DFT results

1. InGeTe3 [P21/m], (010) surface, 8.5 Å film: r²SCAN mean distance to the nearest neighbour 2.716 Å, distance between the film's outermost nuclei 7.186 Å, shortest distance between two atoms 2.628 Å
2. Al$_{2}$Se$_{5}$ [C2/m], ultrathin sheet, 4-layer stack: HSE06+D3 mean distance to the nearest neighbour 2.404 Å, height between the outermost atoms 22.77 Å, mean spacing of the layers 6.431 Å
3. SrPdNiAl$_{5}$ [Imm2], (0 1 0) face, d$_{slab}$ = 10.8 Å: r²SCAN mean distance to the nearest neighbour 2.520 Å, distance between the film's outermost nuclei 9.789 Å, shortest distance between two atoms 2.257 Å
4. AgCdInSe$_{3}$ [Cm], (0 1 0) face, d$_{slab}$ = 8.5 Å: HSE mean distance to the nearest neighbour 2.573 Å, distance between the film's outermost nuclei 7.217 Å, shortest distance between two atoms 2.516 Å
5. Al$_{2}$GaP$_{2}$As [Imm2], (0 1 0) face, d$_{slab}$ = 3.9 Å: r²SCAN mean distance to the nearest neighbour 2.305 Å, distance between the film's outermost nuclei 3.043 Å, shortest distance between two atoms 2.278 Å
6. MgTaN$_{2}$ [I4$_{1}$/amd], (1 0 1) face, d$_{slab}$ = 7.7 Å: r²SCAN mean distance to the nearest neighbour 2.055 Å, distance between the film's outermost nuclei 6.961 Å, shortest distance between two atoms 1.894 Å
7. W$_{2}$Rh$_{3}$Zn [P4/mmm], (1 1 0) face, d$_{slab}$ = 7.8 Å: r²SCAN mean distance to the nearest neighbour 2.598 Å, distance between the film's outermost nuclei 6.311 Å, shortest distance between two atoms 2.531 Å
8. Au2Cu3InSn6 [R-3], (11-20) surface, 7.5 Å film: r²SCAN mean distance to the nearest neighbour 2.634 Å, distance between the film's outermost nuclei 6.297 Å, shortest distance between two atoms 2.600 Å
9. AgInBi [Immm], (0 0 1) face, d$_{slab}$ = 17.6 Å: r²SCAN mean distance to the nearest neighbour 2.948 Å, distance between the film's outermost nuclei 16.19 Å, shortest distance between two atoms 2.877 Å
10. Sr$_{2}$CaGa$_{2}$Ge$_{2}$ [Immm], (0 1 0) face, d$_{slab}$ = 9.2 Å: r²SCAN mean distance to the nearest neighbour 2.776 Å, distance between the film's outermost nuclei 7.378 Å, shortest distance between two atoms 2.439 Å
11. CuIn5 [I4/mcm], (100) surface, 3.5 Å film: r²SCAN mean distance to the nearest neighbour 2.763 Å, distance between the film's outermost nuclei 1.680 Å, shortest distance between two atoms 2.745 Å
12. Te2O3F2 [P-1], sheet, 2 layers: HSE06+D3 mean distance to the nearest neighbour 1.897 Å, height between the outermost atoms 12.48 Å, mean spacing of the layers 6.540 Å
13. TaPd2Cu [I4/mmm], (100) surface, 7.7 Å film: r²SCAN mean distance to the nearest neighbour 2.638 Å, distance between the film's outermost nuclei 5.792 Å, shortest distance between two atoms 2.629 Å
14. D022 VPd3 [I4/mmm], (100) surface, 3.8 Å film: GGA-PBEsol (remark: not the ground state) mean distance to the nearest neighbour 2.510 Å, distance between the film's outermost nuclei 2.462 Å, shortest distance between two atoms 2.477 Å
15. ordered Ga$_{0.4}$Al$_{0.6}$P$_{0.2}$As$_{0.8}$ [R3m], (11-20) face, d$_{slab}$ = 6.0 Å: HSE mean distance to the nearest neighbour 2.411 Å, distance between the film's outermost nuclei 4.487 Å, shortest distance between two atoms 2.320 Å
16. Hf$_{3}$Ti$_{2}$C$_{2}$N$_{3}$ [Imm2], (0 1 0) face, d$_{slab}$ = 8.9 Å: r²SCAN mean distance to the nearest neighbour 2.142 Å, distance between the film's outermost nuclei 6.849 Å, shortest distance between two atoms 2.028 Å
17. CsAg$_{3}$Se$_{2}$ [C2/m], (1 0 0) face, d$_{slab}$ = 15.2 Å: HSE mean distance to the nearest neighbour 2.812 Å, distance between the film's outermost nuclei 13.62 Å, shortest distance between two atoms 2.540 Å
18. Sr$_{2}$MgRhO$_{6}$ [I4/m], (1 0 0) face, d$_{slab}$ = 8.3 Å: r²SCAN (remark: not the ground state) mean distance to the nearest neighbour 2.032 Å, distance between the film's outermost nuclei 7.548 Å, shortest distance between two atoms 1.832 Å
19. Ti$_{2}$Ga [Cmcm], (0 0 1) face, d$_{slab}$ = 9.1 Å: r²SCAN mean distance to the nearest neighbour 2.718 Å, distance between the film's outermost nuclei 7.030 Å, shortest distance between two atoms 2.675 Å
20. double perovskite Sr$_{2}$CuOsO$_{6}$, (1 0 0) face, d$_{slab}$ = 5.3 Å: r²SCAN mean distance to the nearest neighbour 1.902 Å, distance between the film's outermost nuclei 5.784 Å, shortest distance between two atoms 1.723 Å
21. TiSnS$_{4}$ [P2$_{1}$/c], (0 0 1) face, d$_{slab}$ = 6.1 Å: r²SCAN mean distance to the nearest neighbour 2.326 Å, distance between the film's outermost nuclei 5.268 Å, shortest distance between two atoms 2.059 Å
22. SrCuGaN [P4/nmm], (1 0 0) face, d$_{slab}$ = 3.7 Å: r²SCAN mean distance to the nearest neighbour 2.074 Å, distance between the film's outermost nuclei 2.091 Å, shortest distance between two atoms 1.797 Å
23. double perovskite Sr$_{2}$CeIrO$_{6}$, (0 1 0) face, d$_{slab}$ = 8.8 Å: GGA-PBEsol mean distance to the nearest neighbour 2.085 Å, distance between the film's outermost nuclei 7.711 Å, shortest distance between two atoms 1.859 Å
24. LaCuGa [P-62m], (10-10) surface, 18.2 Å film: r²SCAN mean distance to the nearest neighbour 2.784 Å, distance between the film's outermost nuclei 17.40 Å, shortest distance between two atoms 2.624 Å